Calculated properties

α-quartz SiO$_{2}$(0001) with 9.7 geminal silanols per nm² and an OH-for-Cl exchange density of 6.3 nm⁻², one impact of a neutral 50 eV Ar atom, perpendicular incidence, aimed 0.1 Å off the highest Si atom, path 1.97 Å from Cl (2.7 Å above the top) and 1.32 Å from H (1.7 Å above the top), substrate at 0 K, depths from the host's highest atom, positive downward, negative above by r2SCAN molecular dynamics (remark: one trajectory, not a mean) → depth coordinate of the projectile at time 0.8 fs -5.85 Å, depth coordinate of the projectile at time 5 fs -5.20 Å, depth coordinate of the projectile at time 9.2 fs -4.55 Å, depth coordinate of the projectile at time 13.4 fs -3.90 Å, depth coordinate of the projectile at time 17.7 fs -3.25 Å, depth coordinate of the projectile at time 22.1 fs -2.61 Å
baddeleyite-type hafnium oxide, V$_\text{O}$–W$_\text{Hf}$ pair, charge 0, spin 1, on the O site with 4 Hf at a mean 2.20 Å, about C1 symmetry, nucleus: Hf with 7 O at 2.04 to 2.27 Å, 3.33 Å from the atom with the most spin by hybrid DFT (HSE06) (remark: hardly checked against measurements for such a metal; the isotropic part lacks core polarization) → isotropic hyperfine coupling constant of ¹⁷⁷Hf 6.05 MHz, ¹⁷⁷Hf anisotropic hyperfine parameter b (A∥ = a + 2b) 0.27 MHz
reaction Ir(EtCp)(cod)* → Ir(cyclo[CCH2CH2CHCHCH2CH2CH])(EtCp)* + H* on Ir(211), cod: 1,5-cyclooctadiene by optB88-vdW//rev-vdW-DF2 (remark: the same calculation in rev-vdW-DF2 missed its lab check; an adsorbate's ring lies on the surface, and has nearly left its metal) → activation barrier relative to the adsorbed reactant 0.30 eV
c-silicon, Ni$_\text{i}$–In$_\text{Si}$ pair, charge 0, spin 1/2, about Cs symmetry, nucleus: Si with 1 Ni at 2.27 Å and 4 Si at 2.34 to 2.45 Å, 2.27 Å from the atom with the most spin by PBEsol on HSE06 geometries (remark: the isotropic part lacks core polarization) → Fermi-contact hyperfine coupling a for silicon-29 -5.21 MHz, A$_{dip}$(²⁹Si) (A∥ = A$_{iso}$ + 2A_dip) -7.12 MHz
IrF$_{6}$ adsorbed on the mixed aluminum/iridium-terminated (110) face of IrAl already covered with 6.8 CH$_{3}$ species per square nanometer, slab area 1.02 × 10⁻¹⁴ cm² per cell by rev-vdW-DF2 (remark: this method missed its lab check on clean surfaces; an adsorbed state may be short-lived; the surface itself rearranges; it may split as it lands) → adsorption energy penalty vs. the clean surface (positive = weaker binding) 0.38 eV
reactant complex of the gas-phase silylation Co(acac)2 + SiHCl3 → Co(SiCl3)(acac) + Hacac, quartet; Hacac: acetylacetone (enol), acac: acetylacetonate by r2SCAN-D4//ωB97X-D3(BJ) (remark: not checked against measurements) → enthalpy at 298 K with respect to the infinitely separated reactants -22.8 kJ mol⁻¹
the gas-phase protolysis TaFI4 + HF → TaF2I3 + HI by transition-state theory with Eckart tunneling on ωB97M-V//ωB97X-D3(BJ) (remark: this method missed its lab check on rates) → common logarithm of the high-pressure limiting rate coefficient in cm³ molecule⁻¹ s⁻¹ at 100 °C -13.4, common logarithm of the high-pressure limiting rate coefficient in cm³ molecule⁻¹ s⁻¹ at 200 °C -13.3, common logarithm of the high-pressure limiting rate coefficient in cm³ molecule⁻¹ s⁻¹ at 300 °C -13.2, common logarithm of the high-pressure limiting rate coefficient in cm³ molecule⁻¹ s⁻¹ at 400 °C -13.1
gas-phase reaction InCp + CH$_{3}$SH = In(CH$_{3}$S) + CpH by transition-state theory with Eckart tunneling on CCSD(T)//ωB97X-D3(BJ) (remark: the same calculation in ωB97M-V missed its lab check on rates; its basis overbinds saddles with such heavy atoms, so the barrier is probably too low) → common logarithm of the high-pressure limiting rate coefficient in cm³ molecule⁻¹ s⁻¹ at 100 °C -23.3, common logarithm of the high-pressure limiting rate coefficient in cm³ molecule⁻¹ s⁻¹ at 200 °C -21.3, common logarithm of the high-pressure limiting rate coefficient in cm³ molecule⁻¹ s⁻¹ at 300 °C -20.0, common logarithm of the high-pressure limiting rate coefficient in cm³ molecule⁻¹ s⁻¹ at 400 °C -19.0
bare W(110), band of the umbrella of CH3 bonded to Si and W (mixed with the antisymmetric deformation of CH3 bonded to Si and W; 2 modes per cell) at the reacting site after the step SiMe3(NMe2) → SiMe3* + NMe2*, 1.1 nm² cell by r2SCAN+rVV10 (remark: such values missed their lab check in r2SCAN+rVV10; the product may have lower forms) → intensity-weighted average harmonic wavenumber 1338 cm-1, harmonic vibrational frequency upon H-to-D isotopic substitution 1006 cm-1
sapphire (alumina), Ca$_\text{Al}$–C$_\text{Al}$ pair, defect charge of 0 by DFT (r2SCAN) (remark: such values missed their lab check) → initial-state O 1s ΔBE referenced to the defect-free host (1 atom, distance to defect center 2.9 Å, algebraic minimum over 2 nonequivalent sites at that distance) -0.36 eV, initial-state ΔE$_{B}$(O 1s) w.r.t. perfect crystal (one atom at r = 2.9 Å from defect center, higher-valued of 2 site types at this r) 0.41 eV, O 1s E$_{B}$(defective) − E$_{B}$(pristine) in the initial-state picture for an atom 3.2 Å from the defect centre -1.22 eV, O 1s E$_{B}$(defective) − E$_{B}$(pristine) in the initial-state picture for an atom 3.4 Å from the defect centre -0.85 eV, initial-state O 1s ΔBE referenced to the defect-free host (1 atom, distance to defect center 3.5 Å, algebraic minimum over 2 nonequivalent sites at that distance) -0.58 eV, initial-state ΔE$_{B}$(O 1s) w.r.t. perfect crystal (one atom at r = 3.5 Å from defect center, higher-valued of 2 site types at this r) 0.19 eV
CuI (F-43m), in tension along [110], other stresses relaxed by DFT (r2SCAN) (remark: this method missed its lab check; in r2SCAN an instability sets in before the peak) → ideal tensile strength (ITS, first local maximum in true stress) 4.85 GPa, σ$_{ideal}$/E 0.108
Hf$_{0.5}$Zr$_{0.5}$O$_{2}$/SiO$_{2}$/(001) Si heterostructure, Si atom (bonded to 3 O at 1.69 to 1.78 Å and 1 Zr at 3.26 Å; 1.3 Å from the defect's centre; 0.7 Å into the amorphous SiO2 from the SiO2/Hf0.5Zr0.5O2 interface nearest the channel's lower face) at an O vacancy (charge 0; 0.1 Å into the amorphous Hf0.5Zr0.5O2 from the SiO2/Hf0.5Zr0.5O2 interface nearest the channel's lower face) in a stack by HSE06 ΔSCF (remark: atoms' shifts narrowly missed their lab check; one small model of the interface; the frozen core made Si's shifts 12% too large in test molecules; includes this model's interface dipole) → Si 2p core-level shift relative to the mean binding energy inside defect-free Si 2.70 eV